Calculated properties

GGA-PBEsol run on Ti2MoC2Si in P-6m2, No. 187 finished: ΔH_f = -0.72 eV/atom
PET-OMat-S (machine-learned potential) run on PdIrGe in P6_3mc, No. 186 finished: ΔH_f = -0.27 eV/atom
r2SCAN+rVV10 run on MnNi7 in Fm-3m, No. 225 finished: ΔH_f = -0.09 eV/atom
r²SCAN run on BaGe2Si2 in P-3m1, No. 164 finished: ΔH_f = -0.16 eV/atom
r²SCAN run on BaLaN4 in C2, No. 5 finished: ΔH_f = -0.83 eV/atom
GGA-PBEsol run on RhCu2Al3 in P-3m1, No. 164 finished: ΔH_f = -0.53 eV/atom
GGA-PBEsol run on Al3BN2P2 in Cm, No. 8 finished: ΔH_f = -0.71 eV/atom
TM run on ordered In0.8Ga0.2As0.4Sb0.6 in R3m, No. 160 (remark: doubtful: it includes the strain energy of another functional's geometry) finished: ΔH_f = -0.07 eV/atom
MACE-MPA-0 (machine-learned potential) run on K2AuCl4 in P4/mmm, No. 123 finished: ΔH_f = -1.38 eV/atom
r²SCAN run on Cs2Ag2ZrS4 in C222, No. 21 finished: ΔH_f = -1.26 eV/atom
HSE run on MgHgSn2AsP3 in P1 finished: ΔH_f = -0.21 eV/atom
HSE run on Ta3W5 in Pmm2, No. 25 finished: ΔH_f = 0.06 eV/atom
HSE run on Sc2MoGa3 in R-3m, No. 166 finished: ΔH_f = -0.53 eV/atom
LDA run on ordered Hg0.5Zn0.5Se0.25Te0.75 in P-4m2, No. 115 finished: ΔH_f = -0.29 eV/atom
LDA run on HfSnSe2Te2 in C2/m, No. 12 (remark: doubtful: it includes the strain energy of another functional's geometry) finished: ΔH_f = -0.62 eV/atom
LDA run on InPtPd2 in P4/mmm finished: ΔH_f = -0.44 eV/atom
r²SCAN run on Sc4NiIr3 in I4/mmm, No. 139 finished: ΔH_f = -0.99 eV/atom
vdW-DF3-opt1 run on Si2GeSn in P3m1 finished: ΔH_f = 0.12 eV/atom
AM05 run on CaZrPd2 in P4/mmm, No. 123 finished: ΔH_f = -0.64 eV/atom
PET-MAD-S 1.6 (machine-learned potential) run on ordered FrBa0.5Sr0.5F3 in Fm-3m, No. 225 finished: ΔH_f = -3.61 eV/atom
GGA-PBEsol run on Ag2FePbS4 in Fmm2 finished: ΔH_f = -0.22 eV/atom
PET-MAD-S 1.6 (machine-learned potential) run on TiMoAlN in P-6m2, No. 187 finished: ΔH_f = -0.80 eV/atom
HSE run on BaY2S3 in P-3m1, No. 164 (remark: doubtful: it includes the strain energy of another functional's geometry) finished: ΔH_f = -2.22 eV/atom
r²SCAN run on Be2TeO in Cmmm, No. 65 finished: ΔH_f = -1.25 eV/atom